Se-site Au in free-standing 1T-PtSe2 single layer / hybrid DFT (HSE06) (remark: depends on the cell's size; a hybrid suits the metal reservoir poorly; not checked against measurements) / formation energy when neutral (from fcc Au and solid Se): 2.17 eV
TiN(111), with a full layer of O in the places of the next N, after adsorbing 9.7 F per nm², reaction F(g) → F(surface), cell area 0.93 nm² / rev-vdW-DF2//r²SCAN+rVV10 (remark: not checked against measurements; a rebuilt layer, which a real surface needn't reach) / mean energy of reaction for building up this coverage from zero: -4.65 eV
the gas-phase reaction MoO2Cl → MoOCl + O / rev-vdW-DF2//PBE0-D3(BJ) (remark: not checked against measurements) / reaction enthalpy ΔrH at T = 298 K: 684.8 kJ mol⁻¹
pristine iridium (111) substrate, O atom (bonded to 3 Ir of the surface) of reacted O3 (split into O2 (on Ir) and O (on Ir)), 0.98 nm⁻² coverage / r²SCAN ΔSCF on r²SCAN+rVV10 geometries (remark: other products may be lower) / O 1s binding energy (referenced to the Fermi level, calibrated to one measured line): 530.13 eV
a-Si3N4 surface bearing 4.3 NH2 groups and 4.3 NH groups per nm², tricarbonyl(2,3-dimethylbutadiene)ruthenium adsorbed, supercell area of 1.16 nm² / HSE06-D3(BJ)//r²SCAN+rVV10 (remark: not checked against measurements; one patch of a glass that a learned potential made; the slab has a lower form) / adsorption energy for molecular (undissociated) adsorption, negative if favorable: -0.88 eV
clean (0001) surface of ruthenium, tricarbonyl(trimethylenemethane)ruthenium adsorbed on a full inhibitor layer of butylphosphonic acid (bound by BuPO3H2 → PC4H10O3* + ½ H2; 5.7 per nm²), less one molecule per cell,, supercell area of 1.57 nm² / r²SCAN+rVV10 (remark: not checked against measurements; the reference layer relaxed to a lower form) / adsorption energy for molecular (undissociated) adsorption, negative if favorable: -0.49 eV
the reaction CH2C(O)CHC(CH)O* → CH2C(O)CHC(C)O* + H* on Co(0001) / r²SCAN+rVV10//rev-vdW-DF2 (remark: the same calculation in rev-vdW-DF2 missed its lab check; its magnetic state may differ from rev-vdW-DF2's) / activation energy from the adsorbed reactant: 0.79 eV
O vacancy with added N near the amorphous Al2O3/amorphous InGa3Zn2O8 interface, 0.7 Å into the a-Al2O3 from interface 1 / hybrid DFT (HSE06) (remark: one site in one model; the glass itself may hold the carrier; includes a wider rearrangement of the stack; this method missed its lab check) / +1/0 trap level above the valence band edge of amorphous InGa3Zn2O8: 1.98 eV
neutral Br atom interacting with a neutral Au atom in vacuum, pair energy minus the sum of the isolated-atom energies, lowest state found / scalar-relativistic ωB97M-V (remark: not checked against measurements) / two-body interaction energy at 0.8 Å separation: 600.5 eV / two-body interaction energy at 0.9 Å separation: 368.0 eV / two-body interaction energy at 1 Å separation: 226.6 eV / two-body interaction energy at 1.1 Å separation: 140.8 eV / two-body interaction energy at 1.2 Å separation: 88.20 eV / two-body interaction energy at 1.3 Å separation: 55.35 eV
Langmuir–Hinshelwood step TiF4* + H* → TiF3* + HF* on the Al-terminated (110) face of γ-TiAl / rev-vdW-DF2 (remark: this method missed its lab check) / transition-state energy relative to the separately adsorbed reactants: 2.65 eV
Pt(111) slab with a CN adsorbate layer, A = 1.29 nm² / rev-vdW-DF2 / integral formation energy per adsorbate at 10.9 nm⁻² coverage, vs. CH4(g), NH3(g) and H2(g): 3.28 eV / integral formation energy per adsorbate at 14.8 nm⁻² coverage, vs. CH4(g), NH3(g) and H2(g): 3.70 eV
4H-silicon carbide, Ga_i diffusion, path: the lowest for long-range travel within one plane, charge +1 / DFT (r2SCAN) (remark: a rival form or path lies close; not checked against measurements) / migration energy Em at ΔV/V0 = -1.5% (hydrostatic): 1.828 eV / migration energy Em at ΔV/V0 = +1.5% (hydrostatic): 1.737 eV / migration energy at +2% biaxial strain in the (001) plane: 1.742 eV / minimum hopping barrier among orientations at ε = -1% under uniaxial stress σ ∥ [100]: 1.766 eV / minimum hopping barrier among orientations at ε = +1% under uniaxial stress σ ∥ [100]: 1.748 eV